Computed values

- NaPbNbTcO6 (P1): r2SCAN+rVV10 D_calc 7.02 g/cm3, E_hull (compound itself excluded from the hull) 11 meV atom⁻¹, atomisation energy per atom 5.63 eV per atom